* CdC2O4·3H2O in P-1: r²SCAN+rVV10 density-of-states mass m$_{d}$* for holes 12 m_0, effective density of states at the valence band edge at 300 K 1e+21 per cm³, energy offset between the first and second valence bands 0.00 eV
* C22H24Er2O16 in P-1: r²SCAN+rVV10 density-of-states mass m$_{d}$* for holes 6.2 m_0, effective density of states at the valence band edge at 300 K 3.9e+20 per cm³, energy offset between the first and second valence bands 0.12 eV
* orthorhombic LuPoBr in Pmmn, #59: r²SCAN+rVV10 density-of-states mass m$_{d}$* for holes 0.74 m_0, effective density of states at the valence band edge at 300 K 1.6e+19 per cm³, energy offset between the first and second valence bands 0.90 eV
* monoclinic GeIr$_{2}$Se$_{5}$ in P2/m, #10: r²SCAN+rVV10 density-of-states mass m$_{d}$* for holes 3.3 m_0, effective density of states at the valence band edge at 300 K 1.5e+20 per cm³, energy offset between the first and second valence bands 0.12 eV
* monoclinic Ba$_{2}$(ClO$_{2}$)$_{4}$·7H$_{2}$O in C2/c, #15: r²SCAN+rVV10 density-of-states mass m$_{d}$* for holes 5.2 m_0, effective density of states at the valence band edge at 300 K 3e+20 per cm³, energy offset between the first and second valence bands 0.00 eV
* monoclinic C$_{7}$H$_{7}$AgO$_{3}$S in P2$_{1}$/c, #14: r²SCAN+rVV10 density-of-states mass m$_{d}$* for holes 5.3 m_0, effective density of states at the valence band edge at 300 K 3.1e+20 per cm³, energy offset between the first and second valence bands 0.03 eV
* monoclinic UAs$_{2}$O$_{6}$ in C2/m, #12: r²SCAN+rVV10 density-of-states mass m$_{d}$* for holes 1.6 m_0, effective density of states at the valence band edge at 300 K 5e+19 per cm³, energy offset between the first and second valence bands 0.82 eV
* C12H16Br2N2Na2O7S2 in C2: r²SCAN+rVV10 density-of-states mass m$_{d}$* for holes 23 m_0, effective density of states at the valence band edge at 300 K 2.8e+21 per cm³, energy offset between the first and second valence bands 0.00 eV
* orthorhombic Re$_{2}$O$_{5}$(SO$_{4}$)$_{2}$ in Pba2, #32: r²SCAN+rVV10 density-of-states mass m$_{d}$* for holes 10 m_0, effective density of states at the valence band edge at 300 K 8.4e+20 per cm³, energy offset between the first and second valence bands 0.00 eV
* monoclinic PdPoBr$_{2}$ in P2$_{1}$/m, #11: r²SCAN+rVV10 density-of-states mass m$_{d}$* for holes 0.71 m_0, effective density of states at the valence band edge at 300 K 1.5e+19 per cm³, energy offset between the first and second valence bands 0.50 eV
* monoclinic Rh$_{2}$Te$_{2}$IBr in Cm, #8: r²SCAN+rVV10 density-of-states mass m$_{d}$* for holes 1.1 m_0, effective density of states at the valence band edge at 300 K 3e+19 per cm³, energy offset between the first and second valence bands 0.33 eV
* monoclinic strontium gallium chloride (SrGa$_{2}$Cl$_{8}$) in P2/c, #13: r²SCAN+rVV10 density-of-states mass m$_{d}$* for holes 4.8 m_0, effective density of states at the valence band edge at 300 K 2.6e+20 per cm³, energy offset between the first and second valence bands 0.00 eV
* AlGeI in Cmcm: r²SCAN+rVV10 density-of-states mass m$_{d}$* for holes 0.76 m_0, effective density of states at the valence band edge at 300 K 1.7e+19 per cm³, energy offset between the first and second valence bands 1.11 eV
* monoclinic manganese palladium oxide (MnPdO$_{4}$) in C2/m, #12: r²SCAN+U+rVV10 density-of-states mass m$_{d}$* for holes 2.3 m_0, effective density of states at the valence band edge at 300 K 8.6e+19 per cm³, E(VB) − E(VB−1) in the spin channel of the valence-band maximum 0.25 eV